* rhombohedral Ga3In2NAs4 [R3m]: LDA volume per atom 21.7 Å³/atom
* InGaS2 [Cm]: HSE06+D3(BJ) calculated min. direct gap 2.628 eV
* RuAgO3 [Pmmm]: PBEsol+DMFT maximum PM-phase persistent d-shell moment 0.465 μ_B, maximum instantaneous local moment of a d shell 1.622 μ_B, quasiparticle mass enhancement factor m*/m_b 1.315
* rhombohedral Mo2Ti3 [R-3m], +2% biaxial strain in the (0001) plane: PBEsol volume per atom 16.1 Å³/atom
* NbTaMo4 [P3m1]: PET-MAD-S 1.6 (machine-learned potential) Hill shear modulus 78.89 GPa, VRH Young's modulus 204.5 GPa, stiffness matrix element C11 272.6 GPa, stiffness matrix element C12 120.5 GPa, stiffness matrix element C13 111.7 GPa, stiffness matrix element C33 271.8 GPa
* orthorhombic MoTa5 [Cmmm]: r2SCAN electronic DOS in a window of about ±0.2 eV centered on the Fermi energy 1.065 states/eV per atom
* rhombohedral ordered PbS0.4Se0.4Te0.2 [R3m], -1% uniaxial strain along [0001]: HSE06 average transverse strain 0.335 %
* HfW3 [P4/mmm], on the lattice of HfNb3: PBEsol electronic DOS in a window of about ±0.2 eV centered on the Fermi energy 0.945 states/eV per atom, Fermi velocity averaged over the Fermi surface 5.047 10⁵ m/s, direction-averaged Drude plasma frequency 6.700 eV, ab-plane unscreened plasma frequency 6.771 eV, Drude ħω_p (c-axis component) 6.557 eV, orientationally averaged ρλ figure of merit 6.990 10⁻¹⁶ Ω m²
* tetragonal GaLa2Si2 [P4/mbm]: PET-OMat-S (machine-learned potential) stiffness matrix element C44 58.76 GPa, isotropic Poisson ratio (VRH) 0.244, polycrystalline P-wave velocity 4.285 km s⁻¹, polycrystalline shear wave velocity 2.494 km s⁻¹, elastic Debye temperature θ_D 284.6 K
* wurtzite BeSe [P63mc]: DD-r2SCANH calculated min. direct gap 5.594 eV [measured: BeSe (zincblende, F-43m): smallest direct gap 5.5 eV (direct gap at zone centre)]
* trigonal ZnMnBaF6 [P312]: r2SCAN max. atomic spin moment m_s 4.424 μ_B
* zinc-blende ZnSe [F-43m], +3% uniaxial strain along [110]: PBEsol on HSE06 bands with spin–orbit coupling μ_n (directional avg., T = 300 K) 714.8 cm² V⁻¹ s⁻¹, electron mobility parallel to the applied stress at 300 K 721.3 cm² V⁻¹ s⁻¹, mean electron mobility transverse to the applied stress at 300 K 711.5 cm² V⁻¹ s⁻¹, directionally averaged hole mobility at 300 K 84.02 cm² V⁻¹ s⁻¹, longitudinal hole mobility μ_h (along the stress, T = 300 K) 52.60 cm² V⁻¹ s⁻¹, mean hole mobility transverse to the applied stress at 300 K 99.73 cm² V⁻¹ s⁻¹ [measured: ZnSe (F-43m): hole mobility 28 cm²/(V s) (300 K, undoped); unstrained ZnSe (F-43m): electron mobility 0.053 m²/(V s), or 530 cm²/(V s) (300 K)]
* MoCuAl2 [P4/mmm]: MS2 electronic DOS in a window of about ±0.2 eV centered on the Fermi energy 0.394 states/eV per atom, Fermi velocity averaged over the Fermi surface 4.718 10⁵ m/s, spin polarisation of the electronic states near the Fermi level 32.41 %, max. atomic spin moment m_s 0.482 μ_B
* tetragonal ZrY2MgN4 [I-42m]: PBEsol CBM effective mass 0.81 m₀
* rhombohedral Ti2Se3 [R-3c], +1% biaxial strain in the (0001) plane: r2SCAN out-of-plane strain normal to (0001) -0.761 %
* monoclinic InNaK2I4 [P2/m], +1.5% uniaxial strain along [010], other dimensions held: r2SCAN lowest zone-centre optic mode frequency (negative when imaginary) 27.58 cm^-1, ⟨ε_∞⟩ 3.438, long-wavelength index of refraction (isotropic average) 1.854
* monoclinic ordered HfSi0.75Ge0.25 [Pm]: r2SCAN electronic DOS in a window of about ±0.4 eV centered on the Fermi energy 0.249 states/eV per atom, frequency of the highest optical mode at Γ in the computed cell 406.7 cm^-1, ΔH_mix relative to HfGe (Pnma) and HfSi (Pnma) 4.942 meV atom⁻¹
* Nb2WZn [P4/mmm]: PBEsol electronic DOS in a window of about ±0.2 eV centered on the Fermi energy 0.431 states/eV per atom, Fermi velocity averaged over the Fermi surface 3.981 10⁵ m/s, Hill shear modulus 84.65 GPa, VRH Young's modulus 222.1 GPa, stiffness matrix element C11 319.0 GPa, stiffness matrix element C12 156.0 GPa
* orthorhombic ordered Si0.5Ge0.125Sn0.375 [Cmm2], +1.5% biaxial strain in the (001) plane: v2-sregTM electronic DOS in a window of about ±0.2 eV centered on the Fermi energy 0.021 states/eV per atom
* monoclinic CaN2Cl2 [C2/m], +1.6% biaxial strain in the (001) plane: MACE-MPA-0+D3(BJ) (machine-learned potential) volume per atom 27.5 Å³/atom
* cubic Co4AlNb [F-43m]: PBEsol electronic DOS in a window of about ±0.2 eV centered on the Fermi energy 1.233 states/eV per atom, Hill shear modulus 101.4 GPa, VRH Young's modulus 266.8 GPa, stiffness matrix element C11 349.9 GPa, stiffness matrix element C12 187.2 GPa, stiffness matrix element C44 117.5 GPa
* Al2TaNbSe8 [Immm]: HSE06 formation energy per atom -0.72 eV/atom
* triclinic Ga3NPSb [P1]: HSE06 volume per atom 19.1 Å³/atom
* tetragonal SnAl2Te [I-42d]: r2SCAN+D3(BJ) CBM effective mass 0.33 m₀
* monoclinic SnAl2HgBr4 [C2/m]: PBEsol electronic DOS in a window of about ±0.4 eV centered on the Fermi energy 0.182 states/eV per atom
* monoclinic ordered Ba0.5Ca0.5AuAs0.75P0.25 [Cm], at 3 GPa: r2SCAN calculated band gap 0.00 eV
* trigonal GaAlSrGe2O8 [P3]: r2SCAN calculated band gap 4.07 eV
* tetragonal RuHf4 [I4/m]: PBEsol lowest zone-centre optic mode frequency (negative when imaginary) 61.43 cm^-1
* orthorhombic Ti2SnO [Cmmm]: LAK electronic DOS in a window of about ±0.2 eV centered on the Fermi energy 0.332 states/eV per atom, Fermi velocity averaged over the Fermi surface 4.024 10⁵ m/s
* monoclinic Zn3Sr2BaO6 [C2], at 3 GPa: DD-r2SCANH calculated min. direct gap 5.167 eV
* trigonal Y2CN2O2 [P-3m1]: PBEsol (remark: without LO-TO splitting) highest optical phonon frequency at Γ 2112 cm^-1
* tetragonal Al2BaTe4 [I422]: B1WC calculated min. direct gap 2.591 eV